Computed values

crystal	symmetry	system	theory	remark	result
BiIn4Te3	I4/mmm	Se_i center	r2SCAN+rVV10	-	volume change on inserting one Se atom 48.5 Å^3; net spin moment change of the simulation cell after inserting one selenium atom 0.00 μB
Ge2SbTe4	C2/m	Se_i center	r2SCAN+rVV10	-	volume change on inserting one Se atom 67.6 Å^3; net spin moment change of the simulation cell after inserting one selenium atom 0.00 μB
Sc3ZrN3	I-43m	Se_i center	r²SCAN	with one N atom pushed out of its site	volume change on inserting one Se atom 16.6 Å^3
wurtzite-derived MnGeN2	-	Se_i center	r²SCAN	-	volume change on inserting one Se atom 22.8 Å^3; net spin moment change of the simulation cell after inserting one selenium atom 0.00 μB